Relaxed structures from a DFT study of the recoil ejection of Br from the surface of hydroxylated monoclinic HfO2(001), with 7.6 bridging OH per nm², then modified (OH replaced by Br: 0.9 per nm²)

They can include metastable forms, forms that only their symmetry keeps from distorting, and reference structures, such as a clean host or a free molecule. Many lattices were held, and may come from another functional. Learned potentials proposed many of the starting structures, and made any amorphous part.

A slab (1 Br, 15 H, 32 Hf and 71 O atoms), relaxed in r2SCAN with the first 36 atoms held:
119
Lattice="10.179 0 0 0 10.3684 0 0 0 26.3" pbc="T T F"
H 3.292 1.962 2
H 8.381 1.962 2.001
H 3.289 7.146 2
H 8.379 7.145 2
O 3.831 1.323 2.473
O 8.92 1.323 2.473
O 3.829 6.508 2.472
O 8.919 6.507 2.472
H 0.565 0.193 2.641
H 5.654 0.192 2.641
H 0.564 5.377 2.64
H 5.653 5.374 2.643
O 4.339 3.886 2.775
O 9.429 3.885 2.775
O 4.34 9.069 2.774
O 9.429 9.069 2.774
O 1.188 0.791 3.1
O 6.277 0.791 3.099
O 1.187 5.975 3.099
O 6.276 5.973 3.1
Hf 2.993 4.966 3.691
Hf 8.083 4.966 3.691
Hf 2.994 10.15 3.691
Hf 8.083 10.15 3.691
Hf 5.069 2.405 3.925
Hf 10.159 2.406 3.925
Hf 5.069 7.59 3.924
Hf 10.158 7.59 3.924
O 1.733 3.438 4.218
O 6.823 3.437 4.218
O 1.733 8.621 4.218
O 6.823 8.621 4.218
O 3.591 1.225 5.029
O 8.681 1.225 5.029
O 3.591 6.409 5.028
O 8.681 6.409 5.028
O 4.027 3.891 5.309
O 9.114 3.884 5.322
O 4.025 9.067 5.315
O 9.12 9.075 5.311
O 0.82 1.64 5.814
O 5.906 1.644 5.824
O 0.822 6.817 5.813
O 5.904 6.831 5.823
Hf 2.451 2.781 6.187
Hf 7.545 2.771 6.202
Hf 2.454 7.959 6.202
Hf 7.55 7.956 6.185
Hf 4.713 0.209 6.643
Hf 4.705 5.406 6.646
Hf 9.797 5.402 6.648
Hf 9.797 0.229 6.654
O 6.401 4.276 6.926
O 1.3 9.446 6.944
O 6.394 9.44 6.931
O 1.281 4.237 6.963
O 3.132 1.332 7.584
O 8.228 1.341 7.6
O 3.141 6.517 7.59
O 8.236 6.523 7.576
O 3.6 3.847 7.866
O 8.702 3.859 7.93
O 3.626 9.03 7.9
O 8.717 9.048 7.876
O 0.391 0.947 8.501
O 5.452 0.888 8.492
O 0.408 6.133 8.466
O 5.462 6.086 8.509
Hf 2.072 4.982 8.821
Hf 7.137 4.951 8.812
Hf 7.132 10.115 8.822
Hf 2.077 10.151 8.828
Hf 4.214 2.345 9.216
Hf 9.404 7.591 9.212
Hf 9.358 2.368 9.295
Hf 4.302 7.575 9.288
O 5.923 3.475 9.525
O 6 8.641 9.605
O 0.905 8.705 9.597
O 0.785 3.615 9.684
O 7.867 6.446 10.117
O 2.713 1.247 10.184
O 7.805 1.202 10.186
O 2.787 6.444 10.185
O 3.158 3.928 10.426
O 3.219 9.134 10.498
O 8.315 9.064 10.456
O 8.194 3.901 10.573
O 5 1.648 11.093
O 0.042 6.868 11.108
O 10.099 1.7 11.174
O 5.094 6.844 11.234
Hf 6.576 2.81 11.403
Hf 6.826 7.88 11.521
Hf 1.657 8.06 11.511
Hf 1.49 2.952 11.581
Hf 9.004 5.444 11.707
Hf 8.932 0.133 11.772
Hf 3.919 5.262 11.772
Hf 3.767 0.248 11.869
O 5.576 9.472 12.145
O 5.604 4.264 12.219
O 0.407 9.498 12.203
O 0.284 4.286 12.41
H 1.427 0.526 12.715
O 2.101 1.252 12.711
O 2.382 6.399 12.748
O 7.763 6.534 12.719
O 7.726 1.641 12.775
O 2.946 3.793 12.96
O 2.927 9.005 12.951
H 5.93 9.785 12.997
H 1.746 5.739 13.083
O 7.89 9.188 13.057
H 7.252 1.432 13.6
H 3.43 3.189 13.55
H 8.384 8.561 13.599
H 2.814 8.967 13.906
Br 4.81 1.18 14.312
